[r2SCAN] amorphous mixed oxide of indium, gallium and zinc in the atomic proportions 2:1:2, In atom (bonded to 5 O; 3.26 Å from the defect) at interstitial H (charge +1; as a hydroxyl; nearest metals Zn at 2.5 Å, Zn at 2.6 Å, In at 2.8 Å, Zn at 2.9 Å and Zn at 3.0 Å) (remark: not checked against measurements; a learned potential made the glass; without the cell's charged background, about 0.2 eV higher per unit of positive charge; with the core hole its sign may differ): initial-state In 1s binding-energy shift (relative to its element's mean in the defect-free film) = -0.25 eV, initial-state In 1s binding-energy shift (relative to the same atom without the defect) = 0.01 eV
[r2SCAN+rVV10 on rescaled r2SCAN geometries] RuSi (ruthenium monosilicide) in Pm-3m, interstitial oxygen (O_i) diffusion (remark: not checked against measurements; reaching this path from the most stable site may cost more): migration barrier for diffusion in three dimensions (without zero-point energy) = 0.55 eV, migration barrier for diffusion in three dimensions (with zero-point energy from r2SCAN) = 0.56 eV
[RPBE ΔSCF on r2SCAN+rVV10 geometries] clean (0001) surface of cobalt, C atom (bonded to 3 H and C) of intact adsorbed EtSH, surface coverage 1.19 nm⁻² (remark: not checked against measurements; at best metastable, as a reacted form is lower; the hole is probably overscreened in this small cell): core-level C 1s binding-energy shift (relative to C bonded to 3 H and C in gaseous EtSH, after adding the adsorbate-free surface's work function) = -0.73 eV
[transition-state theory on r2SCAN+rVV10] bare Ru(0001), reaction Ru(chd)(CO)3 → Ru(chd)(CO)3* (between the inhibitors; Ru(chd)(CO)3 = tricarbonyl(1,3-cyclohexadiene)ruthenium) at a full inhibitor layer of butanal (bound by butanal → C4H7O* + ½ H2; 3.8 per nm²), less one molecule per cell,, 1.57 nm² cell, gas at 10 Pa (remark: not checked against measurements; from a constrained structure, not a true saddle; the inhibitors move aside, over an unknown barrier; the top may be a constrained point on the way into the layer; with estimated vibrations): log10 of the net rate per site in s⁻¹, ignoring competing reactions (150 °C) = -0.7, log10 of the net rate per site in s⁻¹, ignoring competing reactions (250 °C) = -1.3, log10 of the net rate per site in s⁻¹, ignoring competing reactions (350 °C) = -1.6
[r2SCAN] polar Pca2₁ ZrO2 with cation-site fractions of 3.12% Zn and 3.12% W, cell and ions relaxed to zero stress, single Zr30ZnWO64 SQS cell: mean static permittivity (at fixed strain) = 27.4, static permittivity along the long axis a (at fixed strain) = 22.5, static permittivity along b (at fixed strain) = 29.5, static permittivity along the polar axis c (at fixed strain) = 30.2
[r2SCAN+rVV10] (Zn, H) co-doped anatase TiO2 (1 Zn_Ti + 2 H_i in 8 f.u.), relaxed to zero stress, lowest-energy configuration sampled, SG P1, axes as in ideal anatase, a ≤ b (remark: this method missed its lab check; the cell is polar, so this may be a frozen ferroelectric's response): soft-mode frequency along a = 74 cm-1, soft-mode frequency along b = 77 cm-1, soft-mode frequency along c = 294 cm-1, soft-mode share of the ionic permittivity along a = 0.17, soft-mode share of the ionic permittivity along b = 0.13, soft-mode share of the ionic permittivity along c = 0.46
[RPBE] •N≡Ga3 center near the interface of Al2O3 on GaN(0001), 1.1 Å into the GaN from interface 2, the N face, (000-1), of GaN against Al2O3, total charge 0, reaction: among the atoms of N• + H2, a step that breaks N-H and forms N-H (remark: one path at one site in one model; not checked against measurements): reaction energy (final less initial state) = 0.00 eV
[r2SCAN with spin–orbit coupling] WC-type NbN in P-6m2, r2SCAN structure: ballistic conductance per area (across the (0001) plane) = 0.0650 ×10¹⁵ S/m², ballistic conductance per area (across the (10-10) plane) = 0.0845 ×10¹⁵ S/m², ballistic conductance per area (across the (11-20) plane) = 0.0846 ×10¹⁵ S/m², ballistic conductance per area (across the (10-11) plane) = 0.0792 ×10¹⁵ S/m²
[r2SCAN+rVV10] Ti_4 on bare Si(100)-p(2×2) featuring buckled surface dimers, no passivation, unreacted adsorbed state (remark: this method missed its lab check; may include a change of the surface itself; an atom lies within the surface; a much lower form may have been missed; the flat form isn't level): energy of the heaped or upright form less the flat-lying form = 1.26 eV
[r2SCAN+rVV10] Gd-doped wurtzite GaN with Gd on 33.3% of cation sites, (0001) epitaxial film, +3% biaxial strain, alloy modeled by one Ga32Gd16N48 SQS: mean Bader charge of Ga = 1.60 e, mean Bader charge of Gd = 1.90 e, mean Bader charge of N = -1.70 e
[DD-RSH-CAM] Al7BN8 in Cm, substitutional tantalum impurity at the aluminum site (Ta_Al), ordered compound, not a random alloy, Wyckoff site 4b, 4 × N at d_avg = 1.90 Å: zero phonon line (hole capture at charge +1) = 3.84 eV, relaxation energy (hole capture at charge +1) = 1.41 eV, mean phonon energy (hole capture at charge +1) = 69 meV, lower bound on the Huang Rhys factor (hole capture at charge +1) = 20.4, classical barrier to nonradiative capture (hole capture at charge +1) = 1.06 eV, emission peak if radiative (hole capture at charge +1) = 2.44 eV
[r2SCAN on r2SCAN+rVV10 geometries] slab model of the tetragonal Hf0.5Zr0.5O2 (001) surface (P42/nmc, free-standing, 6 cation layers), 3.6 x 3.6 x 5.2 Å reference cell for hkl, interleaved Hf and Zr planes, top and bottom surfaces each with 2 HF adsorbed per 26 Å² cell (remark: not checked against measurements; it may have no barrier to the lower form; sensitive to the arrangement of H; only metastable): magnitude of the difference between its faces' vacuum levels = 0.00 eV
[rev-vdW-DF2//r2SCAN+rVV10] hydroxylated monoclinic HfO2(-111), with 2.3 terminal OH and 2.3 bridging OH per nm², reaction O-Hf(C5H5)(NMe2)2* + H2O → O-Hf(C5H5)(NMe2)(OH)* + HNMe2 (co-reactant's ligand exchange; following O-H* + HfCp(NMe2)3 → O-Hf(C5H5)(NMe2)2* + HNMe2; the grafted Hf is bonded to two O of the surface), 1.31 nm² cell (remark: not checked against measurements): adsorption energy before reaction (negative if bound) = -1.17 eV, reaction energy (from the separated reactants to the separated products) = -1.07 eV, reaction energy (from the separated reactants to the adsorbed products, before desorption) = -0.03 eV
[HSE06] zinc-blende gallium antimonide in F-43m, substitutional ruthenium impurity at the gallium site (Ru_Ga), each chemical potential set to the energy per atom of the pure element (remark: an unsure finite-size correction; not converged with the cell's size; a hybrid suits this metal reservoir poorly; not checked against measurements): formation energy with Fermi level at valence band top (charge -1) = 2.65 eV
[PBEsol] wurtzite Ga0.75Sc0.25N doped with O (6.25% of anion sites), charge-compensated by cation vacancies (2.08% of cation sites), zero stress, one Ga35Sc12N45O3 SQS supercell, best unconstrained minimum-energy path found for switching 48 f.u. (remark: not checked against measurements): switching barrier = 86.9 meV per formula unit
[r2SCAN+rVV10] NH2/NH-terminated a-Si3N4 (4.3 NH2 nm⁻², 4.3 NH nm⁻²), surface N atom (bonded to 2 Si, and to O of the adsorbate; 1.7 Å below the adsorbate-free surface's top heavy atom) beside intact adsorbed RuO4, surface coverage 0.86 nm⁻² (remark: one small patch, and a learned potential made the glass; the surface is metastable, as it has a lower form; a bond of the surface opens): shortest bond length N-Si = 1.75 Å, longest bond length N-Si = 1.76 Å, bond length N-O (to the adsorbate) = 1.42 Å